| Crystal | Symmetry | Case | Functional | Remark | Result |
|---|---|---|---|---|---|
| magnesium tantalum fluoride (MgTaF7) | Imma, orthorhombic | - | r2SCAN+rVV10 | - | formation energy -3.6 eV/atom |
| tantalum iron germanide (TaFeGe) | Pnma, orthorhombic | elements: metals | r2SCAN meta-GGA | - | energy of the cheapest swap of two unlike atoms 1.54 eV |
| Rb4Gd2MgHfO8 | Cmcm, orthorhombic | - | an estimate of Ce³⁺'s light (r2SCAN+U ΔSCF and a learned potential's force constants, scaled to measurement) | - | estimated energy of Ce³⁺'s 5d-4f emission 1.75 eV |
| zinc palladium tantalum oxide (Zn7PdTa16O48) | C2/m, monoclinic | (111) surface | r2SCAN meta-GGA | - | surface energy 1.3 J/m2 |
| Na7Be8GaCmO4(AsO4)7 | C2, monoclinic | - | PBE0 | - | formation energy -2.1 eV/atom |
| bismuth titanium oxide (BiTi8O7) | Cmmm, orthorhombic | - | r2SCAN meta-GGA | - | shear modulus 91 GPa; Young's modulus 231 GPa |
| RbGa3F8 | P-1 | - | r2SCAN+rVV10 | - | bulk modulus 12 GPa |
| PbF2 (lead fluoride) | P42/mnm, tetragonal | - | r2SCAN meta-GGA | - | hole self-trapping energy 1.02 eV; depth of the self-trapped hole's level 2.67 eV |
| CuReO4 | Pnma | - | HSE06 hybrid DFT | - | calculated least direct gap 1.87 eV; calculated band gap with spin-orbit coupling 1.78 eV |
| TiCuAuIn intermetallic | I-4m2, tetragonal | - | HSE06 hybrid DFT | the magnetic order is undecided | magnetic moment 0.0 μB/atom |
| Zn4P6N12S | I-43m | - | r2SCAN meta-GGA | - | bulk modulus 165 GPa |
| Y2Se2S | Pnma, orthorhombic | - | r2SCAN+rVV10 | - | magnetic moment 0.0 μB/atom |